CsCoCl$_{3}$ (cesium trichlorocobaltate(II)) in P6$_{3}$/mmc by r²SCAN+U+rVV10 -> energy offset ΔE to the next same-spin valence band 0.00 eV
Br8 Co1 Na6 in R-3m by r²SCAN+U+rVV10 -> energy offset ΔE to the next same-spin valence band 0.05 eV
Eu2 Ge1 S4 in P2$_{1}$/m by r2SCAN meta-GGA -> energy offset ΔE to the next same-spin valence band 0.00 eV, absolute energy difference between the majority- and minority-spin VBMs 2.25 eV
Ce1 Cl6 U1 in P-6 by r²SCAN+U -> energy offset ΔE to the next same-spin valence band 0.01 eV
Co2 F8 Ni1 Sr1 in P2/m by r²SCAN+U -> energy offset ΔE to the next same-spin valence band 0.00 eV
La2 O6 Ru1 Zn1 in P2$_{1}$/m by r2SCAN meta-GGA -> energy offset ΔE to the next same-spin valence band 0.00 eV
C$_{12}$H$_{16}$Br$_{2}$MnN$_{8}$ in C2/c by r²SCAN+rVV10 -> energy offset ΔE to the next same-spin valence band 0.00 eV, absolute energy difference between the majority- and minority-spin VBMs 1.60 eV
Tl4Sc3USe8 in R-3m by r²SCAN+rVV10 -> energy offset ΔE to the next same-spin valence band 0.00 eV